{"formula": "ordered Zn0.25Cd0.75S0.25Se0.5Te0.25", "sg": "P1", "xc": "PBEsol", "remark": "doubtful", "mean clamped-ion dielectric constant": 8.008, "zero-frequency electronic refractive index (directional average)": 2.830}
{"formula": "β-disodium disulfide", "case": "(0001) in-plane biaxial strain of +1%", "xc": "PET-OMat-S (machine-learned potential)", "directionally averaged lattice thermal conductivity κL at 300 K [W/mK]": 1.143, "basal-plane (⊥ c) lattice thermal conductivity at T = 300 K [W/mK]": 1.305, "lattice thermal conductivity in the c direction at 300 K [W/mK]": 0.819, "average lattice thermal conductivity of the isotopically pure crystal at 300 K [W/mK]": 1.143}
{"formula": "ordered Cd0.5Hg0.5S0.25Te0.75", "sg": "Pmm2", "xc": "r2SCAN", "ΔEf [eV atom⁻¹]": -0.39}
{"formula": "PtZn2Si", "sg": "P6_3/mmc", "case": "at the lattice parameters of PtZn2Al", "xc": "r2SCAN+SOC", "electronic DOS in a window of about ±0.2 eV centered on the Fermi energy [states/eV per atom]": 0.193}
{"formula": "alpha-VIr", "sg": "Cmmm", "case": "-0.5% strain applied along the [100] axis", "xc": "HSE06", "remark": "without LO-TO splitting", "highest Γ-point phonon frequency [cm-1]": 397}
{"formula": "ordered Cd0.75Zn0.25Te", "sg": "Amm2", "xc": "HSE06", "V/N [Å3/atom]": 33.7}
{"formula": "KAg2InCl6", "sg": "R-3", "xc": "r2SCAN", "V/N [Å3/atom]": 28.9}
{"formula": "Ba2SnS4", "sg": "Ama2", "xc": "PBEsol", "bulk modulus B0 [GPa]": 31}
{"formula": "ordered Ba0.5Sr1.5MgAs2", "sg": "Cm", "xc": "mBEEF", "ΔEf [eV atom⁻¹]": -1.19}
{"formula": "Sc3In2GaN6", "sg": "Amm2", "xc": "BEEF-vdW", "calculated minimum direct band gap [eV]": 0.769}
{"formula": "Bi4P2Se3", "sg": "P-3m1", "xc": "LDA", "bulk modulus B0 [GPa]": 55}
{"formula": "Ti6PtAl", "sg": "Pm-3", "xc": "HSE12s", "calculated band gap Eg [eV]": 0.00}
{"formula": "CdHg5S4Se2", "sg": "P1", "xc": "PET-OMat-S+D3(BJ) (machine-learned potential)", "bulk modulus B0 [GPa]": 29}
{"formula": "ordered Mg0.25Cd0.75Te0.75Se0.25", "sg": "R3m", "xc": "r2SCAN", "calculated minimum direct band gap [eV]": 1.462}
{"formula": "cubic perovskite rubidium calcium tribromide", "xc": "PBEsol", "V/N [Å3/atom]": 35.4}
{"formula": "MgPtCu2", "sg": "P4/mmm", "xc": "PBEsol", "resistivity ρ at 300 K [μΩ·cm]": 4.0}